Computed values

With optPBE-vdW, we obtain for a thin film exposing the (111) face of Y$_6$Al$_2$C (slab thickness of about 11 Å, indexed in the ordered cell, Al atoms nearest the surface replaced with In) a WF of 3.72 eV.